HSE run on Pb₂CdSeSTe (No. 8) (remark: doubtful: it includes the strain energy of another functional's geometry) finished: energy of mixing from Pb2CdSe2Te and Pb2CdS2Te in the P3m1 structure = 3.596 meV/atom